Computed values

With r2SCAN meta-GGA, we obtain for an O atom (bonded to 1 In and 2 Ga; 3.88 Å from the defect) at an O vacancy (charge +2; the missing O was bonded to 3 In and 1 Ga; nearest metals Ga at 2.1 Å, In at 2.2 Å, In at 2.6 Å, In at 2.6 Å and Ga at 3.3 Å) in amorphous ternary oxide containing indium and gallium in a mole ratio of 2 to 1 (remark: not checked against measurements; a learned potential made the glass; without the cell's charged background, about 0.2 eV higher per unit of positive charge; with the core hole its sign may differ) an O 1s binding energy shift without final-state effects, relative to the O average in the defect-free film of 0.94 eV and an initial-state O 1s core-level binding energy shift relative to the same atom in the defect-free structure of 0.47 eV.
Calculations on the gas-phase reaction Al(O)H⁻ → AlH + O⁻ with ωB97M-V//ωB97X-D3(BJ) (remark: not checked against measurements) yield a dissociation energy D_0 of 4.54 eV.
With r2SCAN+rVV10, we obtain for SiCl4 adsorbed on hydroxylated hexagonal La2O3(0001), with 10.0 OH per nm² (coverage 0.83 per nm², intact) (remark: one of several forms of this termination; the surface is metastable, as it has a lower form; at best metastable, as a reacted form is lower in r2SCAN+rVV10; a bond of the surface opens) a shortest Cl-La bond length between adsorbate and surface of 3.14 Å, a shortest Si-O bond length between adsorbate and surface of 1.60 Å, a min. d(H···Cl), H-bond with surface O-H as the donor of 2.10 Å and a maximum change in Si–Cl bond length upon adsorption of 0.335 Å.
Calculations on SiH4 adsorbed on bare zinc-blende ZnS(110) (undissociated, 0.82 molecules/nm²) with HSE06-D3//r2SCAN+rVV10 (remark: the same calculation in r2SCAN+rVV10 missed its lab check) yield an adsorption energy E$_{ads}$ (negative = exothermic) of -0.46 eV.
Calculations on the gas-phase reaction GeMe(OMe)3 → GeMe(OMe)2 + OMe with PBE0-D3(BJ) (remark: not checked against measurements) yield a bond dissociation energy at 298 K (as an enthalpy) of 361.9 kJ/mol and an entropy of reaction, ΔS$_{rxn}$ (T = 298 K, P = 1 bar) of 179 J/(mol K).
With HSE06 on r2SCAN geometries, we obtain for C2/m β-Ga$_{2}$O$_{3}$ with 4.17% Ge-for-Ga substitution (1.6×10²¹ dopants per cm³) (periodically repeated neutral dopants, site with 4 O neighbors and point symmetry m, r2SCAN lattice constants of the pristine host, no SOC) (remark: not checked against measurements; another form is close in energy, and other methods may prefer it) a height of the Fermi level above the conduction band bottom in the undoped crystal with the same free-electron density and a uniform neutralising background of 1.434 eV.
With ωB97M-V/SMD//B3LYP-D4, we obtain for the first transition state in the aqueous cleavage of the Si-H bond of Si(GeH3)(OH)2-H (a cluster model of SiGe) by F⁻ (3 further explicit waters, etchant at 1 mol/L, associative path; at this point: Si-F forms) a bond order (Wiberg) of the Si–H linkage to the departing fragment of 0.81, an IAO partial charge of the central Si of 1.29 e, an IAO atomic charge on the departing H atom of -0.27 e and a Wiberg bond order of the Si–F bond being formed of 0.23.
Calculations on a Ga atom (neighbours O at 1.81, 1.84 and 1.85 Å; H at 1.82 Å; nearest metal Zn at 3.17 Å; 1.82 Å from the defect) with the most spin in its sphere at an O vacancy holding two H (charge +1; as H2; the missing O was bonded to 2 In, 1 Ga and 1 Zn; nearest metals Zn at 2.2 Å, Ga at 2.3 Å, In at 2.6 Å, In at 2.6 Å and Ga at 3.2 Å) in amorphous InGaZnO$_{4}$ with a low mass density of 4.75 g cm⁻³ with LAK on r2SCAN geometries (remark: a learned potential made the glass; this form is never the stable one in HSE06) yield a s-like net spin within the atom's PAW radius of 0.080 electrons, a p-orbital spin population in the atom's PAW sphere of 0.106 electrons and a d contribution to the atomic spin moment inside the PAW sphere of 0.009 electrons.